compound; system; theory; remark; result
OH-terminated amorphous Al₂O₃ (7.2 OH nm⁻²); "reaction O-[C4H12NSi]* + Ru(EtCp)2 → O-Ru(EtCp)* + [C4H12NSi]EtCp (Ru(EtCp)2 = bis(ethylcyclopentadienyl)ruthenium) at a full inhibitor layer of bis(dimethylamino)dimethylsilane (bound by SiMe2(NMe2)2 + H* → SiC4H12N* + C2H7N; 1.8 per nm²), 1.11 nm² cell, gas at 10 Pa"; transition-state theory on rev-vdW-DF2//r2SCAN+rVV10; "not checked against measurements; from a constrained structure, not a true saddle; one patch of a glass that a learned potential made; the slab has a lower form; with estimated vibrations"; log10 of the rate constant of the reaction from the adsorbed state in s⁻¹ (250 °C) -45.7
IrO₂(ads) on Ir(211); -; r2SCAN+rVV10//rev-vdW-DF2; the same calculation in rev-vdW-DF2 missed its lab check on binding energies; "harmonic free energy of adsorption at 10 Pa (200 °C) -4.58 eV; harmonic free energy of adsorption at 10 Pa (300 °C) -4.29 eV; harmonic free energy of adsorption at 10 Pa (400 °C) -4.00 eV"
reaction Mo(Cp)* → Mo(cyclo[CCHCHCHCH])* + H* on Mo/N-terminated β-Mo2N(001); -; rev-vdW-DF2; this method missed its lab check; activation barrier from the adsorbed reactant 0.64 eV
the transition state of the gas-phase protolysis ScCp3 + HI → ScCp2I + CpH; singlet path; ωB97X-D3(BJ); -; "Sc-C distance (breaking bond) 2.56 Å; Sc-C Mayer bond order (breaking bond) 0.87; H-I distance (breaking bond) 1.69 Å; H-I Mayer bond order (breaking bond) 0.73; Sc-I distance (forming bond) 3.18 Å; Sc-I Mayer bond order (forming bond) 0.36"
Rb–Bi pair (neutral atoms, isolated); lowest electronic state found, classical scattering by the repulsive part of the potential, Bi striking Rb at rest, by laboratory energy; scalar-relativistic r2SCAN; not checked against measurements; "nuclear stopping cross section (at 345 eV) 836 eV Å²; nuclear stopping cross section (at 1034 eV) 1560 eV Å²; nuclear stopping cross section (at 3445 eV) 2910 eV Å²; nuclear stopping cross section (at 10335 eV) 4740 eV Å²"
O-vacancy defect near the interface of an amorphous SiO₂ film on amorphous InGaZnO₄; 5.6 Å into the amorphous SiO2 from interface 1, at a site bonded to 2 Si; HSE; "one site in one model; this method missed its lab check"; isotropic Si-29 hyperfine coupling of the atom with the most spin (charge state +1) -1233.0 MHz
dissociative electron attachment to gas-phase SiH₃SiH producing SiH⁻ and SiH₃; -; B2GP-PLYP-D3(BJ)//ωB97X-D3(BJ); not checked against measurements; thermochemical threshold energy at 0 K 1.42 eV
dissociation of adsorbed BH₂Cl into adsorbed BHCl and H on Rh(211); -; rev-vdW-DF2; this method missed its lab check; "activation barrier from the adsorbed reactant 0.05 eV; energy of the transition state relative to the gas-phase reactant -2.47 eV"
low quartz (SiO₂); Al_{Si}-Ge_{Si} complex, charge 0, spin 1/2, about C1 symmetry, nucleus: O with 1 Si at 1.60 Å and 1 Al at 1.71 Å, 2.63 Å from the atom with the most spin; DD-PBE0 on HSE06 geometries; "HSE06, which gave the structure, may spread the hole too far; the sign means little, as η is near 1"; quadrupole coupling eQVzz/h of ¹⁷O 2.38 MHz
gaseous GeH2(py); name: dihydrido(pyridine)germanium; binary-encounter-Bethe (BEB) theory on Hartree-Fock orbitals with an ωB97M-V threshold; not checked against measurements; "electron-impact ionization rate coefficient (Maxwellian electrons, kT = 2 eV) 1.3e-15 m³/s; electron-impact ionization rate coefficient (Maxwellian electrons, kT = 3 eV) 7e-15 m³/s; electron-impact ionization rate coefficient (Maxwellian electrons, kT = 5 eV) 3.3e-14 m³/s; electron-impact ionization rate coefficient (Maxwellian electrons, kT = 10 eV) 1.4e-13 m³/s"
amorphous In-Zn-O with In:Zn = 1:1; "O atom (bonded to 1 In and 3 Zn; 2.78 Å from the defect) at interstitial H (charge -1; as a hydroxyl; nearest metals Zn at 2.4 Å, Zn at 2.5 Å, In at 2.5 Å, In at 2.6 Å and In at 2.7 Å)"; LAK on r2SCAN geometries; "such values missed their lab check; a learned potential made the glass; it may ionize in a larger cell; metals trap two of the electrons, and in HSE06 such forms are almost never as stable as charge +1; includes a lasting rearrangement of the glass; the sign means little, as η is near 1"; quadrupole coupling C_Q of ¹⁷O 2.84 MHz
SiN:H (amorphous, H content 20 at.%, model Si₄₄N₆₂H₂₆); reaction Si-N + H2 → Si-H + H-N of one molecule with one Si-N bond, at one 1.8 Å bond picked as typical, with the attacked Si bonded to 4 N, and the leaving N to 3 Si at angles of 113° and 140° to the bond; r2SCAN on r2SCAN+rVV10 geometries; "not checked against measurements; the glass is a bond-switching model"; energy of the molecule beside the bond before it reacts (relative to the free gas and the empty glass) 0.18 eV
InGaZnO₄ (amorphous); "Zn atom (with a share of the trapped electrons; neighbours O at 2.02, 2.05, 2.11 and 2.43 Å; nearest metal In at 2.69 Å; 2.67 Å from the defect) at interstitial H (charge -1; as a hydroxyl; nearest metals Ga at 2.3 Å, Ga at 2.4 Å, Ga at 2.7 Å, Zn at 2.7 Å and Zn at 2.7 Å)"; r2SCAN ΔSCF; "not checked against measurements; a learned potential made the glass; the structure isn't a minimum in HSE06; it may ionize in a larger cell; metals trap two of the electrons, and in HSE06 such forms are almost never as stable as charge +1; includes a lasting rearrangement of the glass; without the cell's charged background, about 0.2 eV higher per unit of positive charge"; core-level Zn 2p binding-energy shift (relative to its element's mean in the defect-free film) -0.05 eV
CHCHCHCHCH* + O* → CHCHCCHCH* + OH* on Ni(111); -; rev-vdW-DF2; this method missed its lab check; activation barrier from the separately adsorbed reactants 1.17 eV
SiBr₄(ads) on Si-terminated MoSi₂(112), tetragonal phase; -; r2SCAN+rVV10//rev-vdW-DF2; the same calculation in rev-vdW-DF2 missed its lab check; "adsorption energy (negative if bound) -0.56 eV; formation energy (against HBr(g), SiH4(g) and H2(g)) -3.69 eV"
zinc-blende Ge₀.₅Si₀.₅; Sn_{Ge}, ordered model, neutral; HSE06 (partly with r2SCAN force constants) + T-matrix and Boltzmann transport; "the same calculation in r2SCAN missed its lab check; the real, disordered material conducts heat much less well"; "threshold defect concentration (lowering the lattice thermal conductivity at 300 K by 10%) 8.1e+18 cm⁻³; threshold defect concentration (lowering the lattice thermal conductivity at 300 K by 50%) 1.4e+20 cm⁻³"